Simulation summary

| formula | symmetry | system | method | remark | result |
|---|---|---|---|---|---|
| BeCu | #221 | in tension along [110], other stresses relaxed | r2SCAN | - | lateral strain in the [001] direction at 1% elongation -0.7 %; lateral strain in the [001] direction at 2.5% elongation -1.8 %; lateral strain in the [001] direction at 5% elongation -3.1 % |
| 4H-SiC | P6_3mc, no. 186 | substitutional Mn impurity at the C site, 4H, C(k) site, q = +1, 2 unpaired electrons, off-center Mn resembling an interstitial-vacancy pair, phonon-carrier scattering neglected, defect concentration 1×10²⁰ cm⁻³, T = 300 K, RTA | PBEsol (partly with r²SCAN force constants) + T-matrix and Boltzmann transport | the same calculation in r2SCAN missed its lab check on dopants that give free carriers; the defect's scattering is probably a little low; leaves out scattering by the defect's spin or reorientation; from a small supercell, whose images affect the defect strongly | upper cutoff frequency for 50% of the cumulative phonon thermal conductivity 2.3 THz; phonon MFP Λ at κ_cum/κ_L = 50% 2000 nm |
| amorphous InGaZnO_x (In/Ga/Zn molar ratio 1/2/1) | - | O atom (bonded to 4 In; 2.79 Å from the defect) at an O vacancy holding one H (charge +1; as H on metal; the missing O was bonded to 2 In, 1 Ga and 1 Zn; nearest metals Zn at 2.0 Å, In at 2.2 Å, In at 2.3 Å, Ga at 2.5 Å and In at 3.3 Å) | LAK on r²SCAN geometries | such values missed their lab check; a learned potential made the glass | NQCC C_Q for ¹⁷O -1.63 MHz |
| reaction Cu(acac)2* + H* → Cu(acac)* + Hacac* on Al-terminated θ-CuAl2(001) precovered with 16.4 H per nm² | - | 1.83 nm² cell, Hacac: acetylacetone (enol), acac: acetylacetonate | optB88-vdW//rev-vdW-DF2 | the same calculation in rev-vdW-DF2 missed its lab check on clean surfaces' barriers; the surface itself rearranges; the layer rearranges into a higher form than its reference, and a lower one may exist; may include a further rebuilding of the surface; the clean surface was searched harder than the layer; only an estimate, as no saddle converged; it binds differently on the clean surface; the clean surface's cell may differ in width; further bonds break past the saddle | change in transition-state energy from the clean surface, with both energies relative to the gas 0.08 eV |
| Hf_Mo substitutional defect near the interface of amorphous HfO2 on 1L MoS2 | - | 3.0 Å into the monolayer MoS2 from interface 2, at a site bonded to 6 S | HSE06+D3(BJ) | one site in one model | total spin magnetic moment (q = +1) 1 μ_B; shortest interatomic distance from the Hf atom to a bonded neighbour, S, charge state +1 2.480 angstrom; atomic charge of Hf in the intrinsic atomic orbital basis, charge state +1 0.47 e; largest Hirshfeld atomic magnetic moment, on Mo, in charge state +1 0.35 μ_B |
| reaction Si(CH3)2(OCH(CH2N(CH3)2)(CH3))* → Si(CH3)(OCH(CH2N(CH3)2)(CH3))* + CH3* on Ni(111) | - | - | RPBE//rev-vdW-DF2 | not checked against measurements | reaction energy for separately adsorbed reactants and products 0.02 eV |
| Rh (rhodium) | #225 | under a constant hydrostatic pressure of 4 GPa, in tension along [111], other stresses relaxed, stress and strain counted from the hydrostatic state | RPBE | past the first instability in r2SCAN | true tensile stress σ at ε = 25% 37.4 GPa; true tensile stress σ at ε = 27.5% 36.4 GPa |
| InP (indium phosphide) | - | Ta interstitial migration, path: the lowest for long-range travel, charge +4 | r2SCAN | this method missed its lab check | lowest principal value of the elastic dipole difference, saddle point minus orientation-averaged ground state (positive = expansive) 0.9 eV; intermediate principal value of the saddle-point elastic dipole tensor relative to the orientation-averaged ground state (positive = expansive) 3.0 eV; largest principal value of the saddle-point elastic dipole tensor relative to the orientationally averaged ground-state dipole tensor (positive for lattice expansion) 3.0 eV |
| Al (aluminum) | #225 | vacancy-trapped helium, He next to 12 Al, including the vacancy's formation, He taken from He gas | RPBE on rescaled r²SCAN geometries | not checked against measurements | energy of solution ΔE_sol (ZPE not included) 1.72 eV; E_sol incl. r2SCAN ZPE 1.79 eV |
| cation-codoped polar orthorhombic HfO2 containing Sr (6.25% of cation sites) and W (6.25% of cation sites) | - | stress-free, one quasi-random Hf28Sr2W2O64 cell, lowest unconstrained path found for polarization reversal in 32 formula units | PBEsol | not checked against measurements; the saddle is unconfirmed | ferroelectric switching energy barrier 20.4 meV per formula unit |
| Cu diffusion along the coincidence interface of Rh(111) with β-Si3N4(0001) | - | matched at 25:3 surface cells, rotated by 30°, Si3N4 strained by 2% and 2% | RPBE | the same calculation in r2SCAN missed its lab check; an idealized interface | E_m(Cu_Rh–V_Rh) along [-101] 1.82 eV; E_m(Cu_Rh–V_Rh) along [1-21] 1.82 eV; migration energy of the Cu interstitial or interstitialcy along [-101] 1.99 eV; migration energy of the Cu interstitial or interstitialcy along [1-21] 1.99 eV |
| gas-phase conversion of W(OH)Br4 to W(OH)2Br3 via protonolysis by H2O with release of HBr | - | - | r²SCAN-D4//ωB97X-D3(BJ) | the same calculation in ωB97M-V missed its lab check on activation energies; strong spin-orbit coupling is left out | Δ‡H at 298 K (doublet PES, referenced to separated reactants) -6.7 kJ/mol |